DFT (r2SCAN) gives Rb2MgSiO4 (No. 36) (temperature: 300) a κ_L along the highest-κ direction at 300 K (r2SCAN, BTE) of 1.92 W m⁻¹ K⁻¹, an isotope-pure κ_ph at T = 300 K, averaged over directions (BTE, r2SCAN) of 1.40 W m⁻¹ K⁻¹, a relative weight of four-phonon processes in the scattering of heat-conducting phonons at 300 K (r2SCAN Boltzmann transport) of 19 % and a Λ at κ_cum/κ_L = 0.5 (r2SCAN phonon BTE, 300 K) of 3.4 nm.